Computed values

1. InGa2N3 in P3m1, +1% biaxial strain in the (0001) plane: PET-OMAD-S+D3(BJ) (machine-learned potential) volume per atom 13 Å3/atom